DFT results

## sodium orthovanadate in P$\bar{4}$3n, no. 218
r²SCAN results
E$_{form}$: -2.29 eV atom⁻¹
expt.: Na3VO4 (phase not stated): formation enthalpy = -1756 kJ/mol (hexagonal)

## hexagonal gallium telluride in P6$_3$/mmc, no. 194
r²SCAN+rVV10 results
calculated density: 5.38 g/cm^3
energy above the convex hull of competing phases: -83 meV atom⁻¹
cohesive energy: 3.18 eV atom⁻¹
expt.: GaTe (monoclinic, C2/m): density = 5.44 g/cm³

## aluminum-doped 4H-SiC with a doping concentration of 10^18.9 cm⁻³, grown at 2100 °C and anion share 0.8
VASP (PBEsol) results
log₁₀ of the hole density in cm⁻³: 18.16
supersaturation Δμ: -1.26 eV

## MgAs$_4$ in P4$_1$2$_1$2, no. 92
r²SCAN results
net magnetic moment μ: 0.00 μ_B/atom

## lanthanum cobaltite in P2$_1$/m, no. 11
r²SCAN+U results
net magnetic moment μ: 0.00 μ_B/atom
expt.: LaCoO3 (phase not stated): saturation moment per atom = 0.14 μB (film, 10 K, epitaxially strained on LSAT(111))

## RhPtF$_5$ in C2/c, no. 15, face: (1 0 0)
PET-OMat, on slabs that it relaxed and DFT didn't results
area-weighted surface energy ⟨γ⟩ from the Wulff construction (MLIP-relaxed slabs, no DFT relaxation): 0.61 J/m2
percentage of total facet area on the dominant form of the equilibrium habit, from slabs relaxed by a machine-learned force field (MLFF) alone: 26 %
flatness of the equilibrium crystal shape from slabs relaxed only with a machine-learned interatomic potential: 1.32
elongation ratio of the Wulff construction (ML-potential-relaxed slabs, no DFT relaxation): 1.37
Wulff particle sphericity Ψ (slabs relaxed by MLFF only): 0.91
{100} facet fraction in the Wulff construction (MLIP-relaxed slabs, no DFT relaxation): 20 %

## LuRhBi in F-43m
r²SCAN+rVV10 results
cell volume per atom: 23.1 A^3/atom

## Pd overlayer on Ag(111) (−1.3% applied strain)
Our DFT code (PBE) results
d-band centre position E$_d$: -1.69 eV
lowest swap energy with the first subsurface layer: -0.37 eV
offset of OH above the linear scaling relation: 0.13 eV
ORR overpotential: 0.951 V

## Zr$_2$Si$_2$AsTe(001) surface in I4/mmm, no. 139
r²SCAN results
surface formation energy: 0.02 J/m2

## ZnTe incorporating 32% MgTe and 10^18 phosphorus atoms per cm³, grown at 500 °C with anion share 0.25 under a hydrogen pressure of 10^−1 bar and subsequently heat-treated at 450 °C
VASP (PBEsol with hybrid band edges) results
log₁₀ of the hole density in cm⁻³: 16.19
supersaturation Δμ: 0.359 eV

## AcAlGe in Imma
the learned potential PET-MAD, at its own relaxed structure and not DFT's results
volume V after geometry optimisation with a machine-learned force field: 26.32 A^3/atom
formation energy from a machine learning potential at its own optimized geometries: -0.547 eV atom⁻¹
formation energy with respect to competing phases, with relaxations and energies from the same ML interatomic potential: 55 meV atom⁻¹

## BaPdAl in I41md, (112) surface
r²SCAN results
surface formation energy: 0.56 J/m2